First-principles data

r²SCAN-D4/SMD//B3LYP-D4 run on breaking of the Ge-O bond in a cluster model of SiGe oxide, Ge(OH)3-OSiH3, on reaction with H3PO4 in the aqueous phase, microsolvated by 4 extra waters, 1 mol/L etchant, associative route (remark: this method missed its lab check; the change with temperature is unreliable) finished: log10 k (Eyring, per bond, k in s⁻¹, 80 °C, 1 M etchant) = 5.2, log10 k (Eyring, per bond, k in s⁻¹, 160 °C, 1 M etchant) = 4.5
PBE0-D3(BJ)/SMD//B3LYP-D4 run on the aqueous cleavage of the Y-O bond of YCl2(H2O)-OY(OH)2(H2O) (a cluster model of Y2O3) by H2O2 (keeping its O-O bond), 3 further explicit waters, etchant at 1 mol/L, a path on which the metal first binds the new group (remark: this method missed its lab check; the change with temperature is unreliable; the metal has fewer neighbors than in many solids, so may react far more easily than its film; the metal may hold too few waters; ωB97M-V's barriers on metals are below measured ones; forms with a further bridge, which can be much lower, were left out) finished: log10 k (Eyring, per bond, k in s⁻¹, 80 °C, 1 M etchant) = 7.0
ωB97M-V/C-PCM//B3LYP-D4 run on Ge-Ge bond cleavage by HF in the germanium cluster model Ge(GeH3)(OH)2-GeH3 in water, adduct-free direct pathway, 1 M etchant, 2 added explicit waters (remark: this method missed its lab check; the change with temperature is unreliable; ωB97M-V's barriers for Ge and SiGe are far above those from measured etch rates) finished: log10 k (Eyring, per bond, k in s⁻¹, 80 °C, 1 M etchant) = -10.7
ωB97M-V/C-PCM//B3LYP-D4 run on aqueous cleavage of the P-O bond of PO(OH)2-OPO(OH)2 (a cluster model of phosphosilicate glass) by F⁻, microsolvated by 3 extra waters, 1 mol/L etchant, associative route (remark: this method missed its lab check; the change with temperature is unreliable) finished: log10 k (Eyring, per bond, k in s⁻¹, 80 °C, 1 M etchant) = -0.3
r²SCAN-D4/SMD//B3LYP-D4 run on hydrolytic ring opening of the silicon nitride model cluster SiF2NH(SiH2NH)2 at the Si–N bond of SiF2-NH with H3PO4 assistance in aqueous solution, microsolvated by 3 extra waters, 1 mol/L etchant, associative route (remark: this method missed its lab check; the change with temperature is unreliable; ωB97M-V's Si-N barriers are far below those from measured etch rates) finished: log10 k (Eyring, per bond, k in s⁻¹, 80 °C, 1 M etchant) = 2.1, log10 k (Eyring, per bond, k in s⁻¹, 160 °C, 1 M etchant) = 4.0
PBE0-D3(BJ)/SMD//B3LYP-D4 run on wet-etch step in which H2O2 cleaves the Ga-N bond of Ga(OH)2(H2O)-NHGa(OH)2(H2O), a cluster representing GaN, in water without breaking its own O-O bond, 3 added explicit waters, c(etchant) = 1 mol/L, via initial addition of the new group to the metal (remark: this method missed its lab check; the metal has fewer neighbors than in many solids, so may react far more easily than its film; the metal may hold too few waters; ωB97M-V's barriers on metals are below measured ones; forms with a further bridge, which can be much lower, were left out) finished: log10 k (Eyring, per bond, k in s⁻¹, 25 °C, 1 M etchant) = -0.5
PBE0-D3(BJ)/SMD//B3LYP-D4 run on aqueous cleavage of the Si-Si bond of Si(OH)3-SiH2CH3 (a cluster model of carbon-doped silicon) by water, neat H₂O, associative path, 3 added explicit H₂O (remark: this method missed its lab check; the change with temperature is unreliable) finished: per-bond log10 TST rate (rate in s⁻¹) in water alone at T = 80 °C = -6.4, per-bond log10 TST rate (rate in s⁻¹) in water alone at T = 160 °C = -4.5
ωB97M-V/C-PCM//B3LYP-D4 run on aqueous HF plus H3O⁺ etching step breaking the Si-O bond of Si(CH2CH2CF3)(CH3)2-OSiH3 (silylated oxide or low-k film cluster model), direct reaction with 1 M pre-associated etchant without forming an adduct, 3 extra explicit solvent waters (remark: this method missed its lab check; the change with temperature is unreliable) finished: per-bond log10 TST rate (rate in s⁻¹) for 1 M preassociated etchant at T = 80 °C = -1.4
PBE0-D3(BJ)/SMD//B3LYP-D4 run on the aqueous cleavage of the Si-O bond of Si(OH)2F-OSi(OH)3 (a cluster model of SiO2) by water, 4 further explicit waters, in pure water, associative path (remark: this method missed its lab check; the change with temperature is unreliable) finished: per-bond log10 TST rate (rate in s⁻¹) in water alone at T = 80 °C = 3.5, per-bond log10 TST rate (rate in s⁻¹) in water alone at T = 160 °C = 3.2
r²SCAN-D4/SMD//B3LYP-D4 run on Si–Cl bond rupture by F⁻(aq) in the post-halogen-etch silicon model cluster Si(SiH3)3–Cl, microsolvated by 2 extra waters, 1 mol/L etchant, associative route (remark: this method missed its lab check; the change with temperature is unreliable; rough, as its top isn't a saddle) finished: log10 k (Eyring, per bond, k in s⁻¹, 80 °C, 1 M etchant) = 7.4
LC-ωPBE-D3(BJ)/SMD//B3LYP-D4 run on wet-etch cleavage of the Si–P bond of SiF3–PH2 (Si:P cluster model) by HF2⁻(aq), microsolvated by 3 extra waters, 1 mol/L etchant, associative route (remark: this method missed its lab check; the change with temperature is unreliable; rough, as its top isn't a saddle) finished: log10 k (Eyring, per bond, k in s⁻¹, 80 °C, 1 M etchant) = 6.4
PBE0-D3(BJ)/SMD//B3LYP-D4 run on HF2⁻-induced splitting of SiF3-OSiH3 (SiO2 model cluster) at its Si–O bond under aqueous conditions, microsolvated by 4 extra waters, 1 mol/L etchant, associative route (remark: this method missed its lab check; the change with temperature is unreliable) finished: log10 k (Eyring, per bond, k in s⁻¹, 80 °C, 1 M etchant) = 6.8